Simulation summary

At the r2SCAN+rVV10 level, a free-standing (001) film of 6 cation layers cut from polar orthorhombic (Pca21) HfO2 (polar axis c, 1×2 cell, with 2 × (OH⁻ added on the positive face and H⁺ added on the negative face), doped with 1 Al for Hf and 1 F for O per 52 Å² cell, dopants in the middle layers) (remark: not checked against measurements) shows a closest Al···F contact distance of 1.95 Å and a bond-vector change averaged over bonds far from the dopants of 0.03 Å.